Calculated properties

Within GFN1-xTB (tight binding), MoNbS8W2 (space group P3m1) (+1.6% biaxial strain in the (0001) plane) is found to have an electronic density of states near the Fermi level (within about 0.4 eV) of 0.256 states/eV per atom, a strain energy of 5.538 meV atom⁻¹ and a mean in-plane stress σ_∥ (positive = tensile) of 3.072 GPa.
ReS8W3 (space group P-6m2) was studied in GFN1-xTB (tight binding) (remark: doubtful: it relaxed to a cell whose proportions differ from the given one's by over 8%), where its electronic density of states near the Fermi level (within about 0.4 eV) equals 0.196 states/eV per atom.
Within GFN1-xTB (tight binding), ordered In0.5Ga1.5O3 (space group R3) (+2% biaxial strain in the (0001) plane, other dimensions held) is found to have a mean in-plane stress σ_∥ (positive = tensile) of 5.724 GPa.
Within HSEsol, Al3As2P (space group P3m1) is found to have a calculated bandgap of 2.0 eV.